DFT results

Calculations on W2Ni (I4/mcm) with PET-OMat-S (machine-learned potential) yield a Voigt–Reuss–Hill shear modulus of 113.2 GPa, a Young's modulus (Voigt–Reuss–Hill average) of 298.4 GPa, an elastic constant C11 of 401.6 GPa, an elastic constant C12 of 237.8 GPa, an elastic constant C13 of 196.0 GPa and an elastic constant C33 of 402.4 GPa.

Calculations on AlB5N6 (P3m1) (-3.6% biaxial strain in (10-10), no Poisson relaxation) with GW (G0W0 from PBE) yield a computed minimum direct band gap of 6.548 eV.

Calculations on SrHOBr (P63mc) (on the lattice of SrHOCl) with PBEsol+D3 yield an electron band mass of 0.33 m_0.

With MACE-MPA-0 (machine-learned potential), we obtain for Ge4PdV7 (P-3m1) a ΔEf of -0.25 eV atom⁻¹.

Calculations on Au4Ca5Mg (P4/mmm) with r2SCAN+D3(BJ) yield a density of states N(E) averaged over approximately EF ± 0.2 eV of 0.651 states/eV per atom.

Calculations on Mg4Se2SnTe3 (R3m) with r2SCAN yield a ΔEf of -0.97 eV atom⁻¹.

With rev-vdW-DF2, we obtain for GeSn2Zn3O6 (P4mm) an average volume per atom of 15.2 Å³ per atom.

Calculations on Lu4S4Te3 (C2/m) with r2SCAN (remark: doubtful) yield a hole effective mass (harmonic mean over directions) of 0.535 m_0.